First-principles data

* a 3-layer stack of WS2 in AbA CaC AbA stacking, sites lettered from the bottom, anions in capitals: HSE06 on r2SCAN+rVV10 geometries (remark: not checked against measurements) ⟨φ⟩_2 − ⟨φ⟩_1 (layer averages of the electrostatic potential at the atoms, numbered from the lowest layer) 53.7 mV, ⟨φ⟩_3 − ⟨φ⟩_2 (layer averages of the electrostatic potential at the atoms, numbered from the lowest layer) -53.7 mV
* 5-layer stack of MoS2 in AbA CaC AbA BaB AcA stacking, stacking order: bottom → top, anions: uppercase: rev-vdW-DF2 (remark: not checked against measurements) ⟨φ⟩_2 − ⟨φ⟩_1 (layer averages of the electrostatic potential at the atoms, numbered from the lowest layer) 70.1 mV, ⟨φ⟩_3 − ⟨φ⟩_2 (layer averages of the electrostatic potential at the atoms, numbered from the lowest layer) -61.9 mV, ⟨φ⟩_4 − ⟨φ⟩_3 (layer averages of the electrostatic potential at the atoms, numbered from the lowest layer) -1.4 mV, ⟨φ⟩_5 − ⟨φ⟩_4 (layer averages of the electrostatic potential at the atoms, numbered from the lowest layer) -69.8 mV
* 4-layer stack of H-MoTe2 in AbA CaC AbA BcB stacking, stacking order: bottom → top, anions: uppercase: r2SCAN+rVV10 (remark: not checked against measurements) ⟨φ⟩_2 − ⟨φ⟩_1 (layer averages of the electrostatic potential at the atoms, numbered from the lowest layer) 54.9 mV, sheet density of electrons donated by layer 1 to layer 2 above -1.64 ×10¹² cm⁻², ⟨φ⟩_3 − ⟨φ⟩_2 (layer averages of the electrostatic potential at the atoms, numbered from the lowest layer) -50.8 mV, sheet density of electrons donated by layer 2 to layer 3 above 1.59 ×10¹² cm⁻², ⟨φ⟩_4 − ⟨φ⟩_3 (layer averages of the electrostatic potential at the atoms, numbered from the lowest layer) -57.3 mV, sheet density of electrons donated by layer 3 to layer 4 above 1.64 ×10¹² cm⁻²
* 4-layer stack of BN in Ab Bc Cb Ac stacking, stacking order: bottom → top, anions: uppercase: optB86b-vdW (remark: not checked against measurements) ⟨φ⟩_2 − ⟨φ⟩_1 (layer averages of the electrostatic potential at the atoms, numbered from the lowest layer) 161.0 mV, ⟨φ⟩_3 − ⟨φ⟩_2 (layer averages of the electrostatic potential at the atoms, numbered from the lowest layer) 0.0 mV, ⟨φ⟩_4 − ⟨φ⟩_3 (layer averages of the electrostatic potential at the atoms, numbered from the lowest layer) -161.0 mV
* 5-layer stack of WSe2 in AbA CaC AbA BaB AbA stacking, stacking order: bottom → top, anions: uppercase: DFT (LDA) (remark: not checked against measurements) ⟨φ⟩_2 − ⟨φ⟩_1 (layer averages of the electrostatic potential at the atoms, numbered from the lowest layer) 75.7 mV, ⟨φ⟩_3 − ⟨φ⟩_2 (layer averages of the electrostatic potential at the atoms, numbered from the lowest layer) -62.1 mV, ⟨φ⟩_4 − ⟨φ⟩_3 (layer averages of the electrostatic potential at the atoms, numbered from the lowest layer) -1.1 mV, ⟨φ⟩_5 − ⟨φ⟩_4 (layer averages of the electrostatic potential at the atoms, numbered from the lowest layer) -13.2 mV